First-principles data

With r²SCAN, we obtain for chalcopyrite CuGaSe2 (space group I-42d) (+1.2% shear strain between [110] and [001]) a calculated band gap of 0.55 eV. In experiments on unstrained CuGaSe2 (I-42d), the band gap is 1.68 eV (bulk).